Within r2SCAN, orthorhombic Au₃Ni₅ (#65) is found to have a near-Fermi-level density of states (DOS, window half-width ≈ 0.2 eV) of 1.254 states/eV per atom, a spin polarisation near the Fermi level of -75.77 % and a maximum spin magnetic moment on a single atom of 0.726 Bohr magnetons.

Within MS2, TaNi (Pm-3m) is found to have a near-Fermi-level density of states (DOS, window half-width ≈ 0.2 eV) of 1.312 states/eV per atom and an average Fermi velocity of 3.417 10⁵ m/s.

Within LDA, monoclinic Pt₆Sr₂Si (#12) is found to have a near-Fermi-level density of states (DOS, window half-width ≈ 0.2 eV) of 0.338 states/eV per atom.

tetragonal Al₂CoNi (#123) was studied in r2SCAN, where its near-Fermi-level density of states (DOS, window half-width ≈ 0.2 eV) equals 0.243 states/eV per atom, its average Fermi velocity equals 8.229 10⁵ m/s, its spin polarisation near the Fermi level equals 30.57 % and its maximum spin magnetic moment on a single atom equals 1.030 Bohr magnetons.

orthorhombic PtNb₂Hf₃ (#65) (at the lattice parameters of Ta₃Nb₂Pt) was studied in SG4, where its near-Fermi-level density of states (DOS, window half-width ≈ 0.2 eV) equals 1.097 states/eV per atom.

Within AM05, trigonal In₃As₂Sb (#164) (under uniaxial strain of +2.4% in the [0001] direction, other dimensions fixed) is found to have a near-Fermi-level density of states (DOS, window half-width ≈ 0.2 eV) of 0.488 states/eV per atom.

Within LDA, tetragonal RuSr₂LiO₆ (#87) is found to have a near-Fermi-level density of states (DOS, window half-width ≈ 0.2 eV) of 0.513 states/eV per atom and a maximum spin magnetic moment on a single atom of 0.000 Bohr magnetons.

Within LDA+SOC, tetragonal MgFe₂MnN (#123) is found to have a near-Fermi-level density of states (DOS, window half-width ≈ 0.2 eV) of 0.970 states/eV per atom, a maximum spin magnetic moment on a single atom of 1.392 Bohr magnetons and a maximum absolute local orbital moment of 0.037 Bohr magnetons.

hexagonal Ni₅Si (#189) (uniaxial [112̄0] strain of +0.75%) was studied in r2SCAN, where its near-Fermi-level density of states (DOS, window half-width ≈ 0.2 eV) equals 1.199 states/eV per atom, its E_strained − E_unstrained equals 0.389 meV atom⁻¹ and its uniaxial stress (tension positive) equals 1.632 GPa.

cubic Ag₇Co (#225) was studied in HSE06 (remark: not the ground state), where its near-Fermi-level density of states (DOS, window half-width ≈ 0.2 eV) equals 0.264 states/eV per atom, its spin polarisation near the Fermi level equals 0.39 % and its maximum spin magnetic moment on a single atom equals 2.100 Bohr magnetons.

orthorhombic NiPd₄RuSi₃ (#38) was studied in r2SCAN, where its near-Fermi-level density of states (DOS, window half-width ≈ 0.2 eV) equals 0.452 states/eV per atom.

Zr2VS4Se2 (P3m1) (at 2 GPa) was studied in r2SCAN+D3(BJ), where its near-Fermi-level density of states (DOS, window half-width ≈ 0.2 eV) equals 0.253 states/eV per atom, its spin polarisation near the Fermi level equals 14.04 % and its maximum spin magnetic moment on a single atom equals 1.194 Bohr magnetons.